Calculated properties

compound & space group & functional & volume [Å³ per atom] \\
\hline
tetragonal Au2 Mg1 S4 & No. 88 & GGA-PBEsol & 18.8 \\
cubic Cl6 Cs2 Li1 Lu1 & No. 225 & PET-OMat-S+D3(BJ) (machine-learned potential) & 27.7 \\
tetragonal Ag3 O4 U1 & No. 139 & MACE-MPA-0 (machine-learned potential) & 15.4 \\
cubic Ba4 S3 Se1 & No. 221 & SCAN+rVV10 & 33.6 \\